Computed values

ordered Mg0.5Hg0.5Se [#31], neutral Mg monovacancy, 32-atom supercell
functional: r2SCAN
mean outward relaxation of the nearest neighbours around the defect: -0.144 Å
maximum host-atom displacement: 0.259 Å

Al3 Mg3 Rh1 Si2(10-10) [#189], 11.6-Å-thick slab
functional: r2SCAN+SOC
work function φ: 3.94 eV

Ag1 Au1 In2 Ni1 [#156], neutral In monovacancy (next to 3 Ag, 3 Au, 3 In and 2 Ni), 30 atoms per supercell, pure elements as reference
functional: r2SCAN
remark: doubtful
E_form: 1.21 eV

Al3 Au1 Si2 Y3 [#157], neutral Si monovacancy, 27 atoms per supercell, pure elements as reference
functional: r2SCAN
E_form: 1.91 eV

La1 Ru2 Sb2 [#69]
functional: PBEsol
remark: doubtful: it relaxed to a cell whose proportions differ from the given one's by over 8%
electronic DOS in a window of about ±0.4 eV centered on the Fermi energy: 0.544 states/eV per atom

Bi2 F2 O1 Sr2 Ti2 [#69]
functional: r2SCAN+D3(BJ)+SOC
electronic DOS in a window of about ±0.4 eV centered on the Fermi energy: 0.319 states/eV per atom

Au2 C1 Ti2(11-20) [#166], 10.6-Å-thick slab
functional: HISS
calculated VBM–CBM gap: 0.00 eV

TiTaCo4Pt2 [Pmm2], neutral Co vacancy (site 4 of 4), 32-atom cell
functional: PBEsol
electronic DOS in a window of about ±0.4 eV centered on the Fermi energy: 0.797 states/eV per atom
spin polarization near the Fermi level: -42.31 %
total spin magnetic moment of the cell: 8.813 μB
maximum site-projected spin moment: 1.104 μB

Co2P2O7 [C2/m], (110) surface, 5.0 Å film
functional: HSE12
magnetic moment: 0.55 μB per atom

P3 S4 Y8 [#12], neutral P monovacancy (site 2 of 2), 30-atom supercell
functional: r2SCAN
mean outward relaxation of the nearest neighbours around the defect: 0.035 Å
maximum host-atom displacement: 0.046 Å

La5Si3O [P63/mcm], B substituting for O, 1 in 4
functional: SevenNet-l3i5 (machine-learned potential)
ΔE_sub: 6.76 eV

Ag3 Co1 Ni4 [#65]
functional: PBEsol
compression modulus: 172 GPa